DFT results

Within HSE06, vanadium at the nickel position in InNi3 in P63/mmc (1-in-18 replacement) (remark: doubtful: the cell isn't fully relaxed) is found to have a substitution energy of -0.64 eV.
Within PBEsol, a (100) slab of Ca2Pd2Sr in P4/mbm (film thickness 7.9 Å) is found to have a surface energy per unit area of 0.57 J/m^2.
A (10-10) film of SrMgGa4 (about 12 Å thick (on the ordered crystal's own axes)) was studied in PBEsol (remark: doubtful), where its density of states within about 0.2 eV of the Fermi energy equals 0.395 states/eV per atom.
Within DD-RSH-CAM, a neutral tellurium interstitial in ordered ZnS0.25Te0.75 in Amm2 (32-site supercell) is found to have a calculated widest gap in the density of states around EF of 2.150 eV and a calculated energy gap between occupied and unoccupied states of 2.150 eV.
A neutral barium-site vacancy (next to 3 Ag and 4 Cu) in Ag3Ba4Cu in Pmm2 (32-atom simulation cell, with respect to the elemental phases) was studied in r2SCAN, where its formation energy equals 1.54 eV.
Within HISS, magnesium at the nickel position in LaNiO3 in Imma (1-in-8 replacement) is found to have a net spin magnetization integrated over the cell of 6 Bohr magnetons and a largest single-site spin moment (m_max) of 1.606 Bohr magnetons.
Within MACE-MPA-0 (machine-learned potential), a neutral arsenic-site vacancy (site 1 of 4) in ordered GaP0.5As0.5 in P1 (32-atom simulation cell, with respect to the elemental phases) is found to have a formation energy of 2.72 eV.
MnFe2Ni3 in Amm2 was studied in PET-OMat-S (machine-learned potential), where its polycrystalline shear modulus in the Voigt-Reuss-Hill approximation equals 68.16 GPa, its VRH Young's modulus equals 168.3 GPa, its VRH Poisson's ratio equals 0.235, its aggregate compressional wave velocity VP equals 4.842 km/s, its polycrystalline transverse sound velocity equals 2.850 km/s and its ΘD (elastic) equals 419.0 K.